Calculated properties

compound, space group, case, functional, remark, result
HfTaTeSSe₂, "Pm, #6", (001) in-plane biaxial strain of +1.2%, rVV10, -, volume per atom 25 Å³ per atom
C₁₀H₈N₂, "P2₁/c, #14", -, HSE06+D3, -, min. N–1NN distance 1.169 angstrom; longest center-to-vertex distance in the N coordination polyhedron 1.169 angstrom
D03-ordered Fe₃Al, -, uniaxially strained by -1.2% along [111], HSE06, "doubtful: the cells may be in different spin or electronic states, so their differences needn't come from the stated change", volume per atom 13 Å³ per atom
CdZrO₃, "R3̄c, #167", -, r2SCAN, -, volume per atom 13 Å³ per atom
ZrTaNb, "P3m1, #156", "ε_biax = -3.6% in the (0001) plane, all other strains zero", SevenNet-0 (machine-learned potential), -, E_strain 52.01 meV atom⁻¹; avg. in-plane stress (+ = tension) -12.86 GPa
Na₂PbSiSe₄, "I4̄2m, #121", -, r2SCAN, -, volume per atom 31 Å³ per atom
BaSrAl₂F₁₀, "Imm2, #44", -, HSE06, -, calculated Eg^dir 7.670 eV
TaMoNiAl, F-43m, +1.5% uniaxial strain along [001], r2SCAN, -, density 10.20 g/cm³; average nearest-neighbor distance 2.677 angstrom; min. Mo–1NN distance 2.677 angstrom; longest center-to-vertex distance in the Mo coordination polyhedron 2.677 angstrom; average transverse strain -0.475 %
FeNiAs, "P6̄2m, #189", -, PBEsol, not the ground state, "D(E) averaged from about 0.2 eV below to about 0.2 eV above EF 0.817 states/eV per atom; electron spin polarization in an energy window around EF -60.89 %; maximum local spin moment 1.532 Bohr magnetons; E_MCA (positive: easy axis, negative: easy plane) -0.048 meV atom⁻¹; uniaxial magnetocrystalline anisotropy constant Ku (positive for easy axis) -0.647 MJ/m³; orbital magnetic moment of the most magnetic element 0.049 Bohr magnetons"
YScC₃N₆, "Cm, #8", -, HSE06, -, calculated Eg^dir 3.484 eV; median of the energy distribution of optical transitions 7.835 eV
Os₃Ge, "P6₃/mmc, #194", -, LDA, -, D(E) averaged from about 0.2 eV below to about 0.2 eV above EF 1.072 states/eV per atom
Na₂InGaSe₄, "Amm2, #38", -, LAK, -, ΔEf -1.0 eV atom⁻¹